First-principles data

- GaIn5Se3S3 (Cm), freestanding sheet, 1 layer thick: HSE06+D3 average nearest-neighbour interatomic distance 2.519 Å, thickness t measured between outermost atomic centres 5.419 Å, unit-cell parameter a 3.887 Å, length of lattice vector b 20.26 Å
- Sc3Mo4 (I4/mmm), (101) surface, 9.4 Å film: GGA-PBEsol calculated bandgap energy 0.00 eV
- intermetallic Sc4Co (I4/m): GGA-PBEsol N(E) within ~0.2 eV of EF 1.215 states/eV per atom
- ordered Hf0.5Zr0.5Se3 (P-1): rVV10 E_f -0.99 eV atom⁻¹
- intermetallic Mg2InY3Zn3 (Amm2): r²SCAN D_calc 5.177 g/cm3, average nearest-neighbour interatomic distance 2.881 Å, unit-cell parameter a 4.383 Å, length of lattice vector b 12.61 Å, length of lattice vector c 7.267 Å, mean separation ⟨d⟩ between magnesium and its 12 closest neighbors 3.144 Å
- SrNi2Si2N (I4/mmm), (100) surface, 3.8 Å film: HSE calculated bandgap energy 0.00 eV
- potassium magnesium hydride (K2MgH4) (I4/mmm), (001) surface, t_film = 20.1 Å: BEEF-vdW electron affinity 1.49 eV
- Hf2RuZn (P4/mmm), (110) surface, 6.8 Å film: r2SCAN+SOC electron work function 4.31 eV